Cd5 Hg1 Se6 [Cm], -2.4% uniaxial strain along [100] by PBEsol => theoretical band gap 0.21 eV
Ge3 Si4 Sn5 [P3m1], -4.5% uniaxial strain along [1-100] by HSEsol => theoretical band gap 0.00 eV
indium monosulfide (InS) [C2/m] by LDA => theoretical band gap 0.61 eV [observed: InS (orthorhombic, Pnnm): band gap = 2.07 eV (4.2 K)]
ordered Hg0.5Zn0.5Se [P3m1] by HSE06 => theoretical band gap 0.83 eV